With r2SCAN on r2SCAN+rVV10 geometries, we obtain for a freestanding anatase-phase (I41/amd) TiO₂ nanosheet with (101) faces and 6 cation layers (bare 2×1 supercell of 39 Å² with 1 Be substituting for Ti and 1 O vacancy, dopants in cation layer 2 from the surface) (remark: not checked against measurements) a solution energy (taking up wurtzite BeO and giving off rutile TiO2) of 2.116 eV per Be and a change on doping in the vacuum-level step (face near the dopants minus far face) of 0.59 eV.